DFT results

Formula & Symmetry & Functional & (ρλ)_max (worst transport axis) [×10⁻¹⁶ Ω m²] \\
\hline
Ti$_3$GeN$_2$ & P6$_3$/mmc, No. 194 & r2SCAN meta-GGA & 17.3 \\